First-principles data

With HSE06, we obtain for BiTa₂O₆F (Imma) a calculated energy gap of 3.8 eV.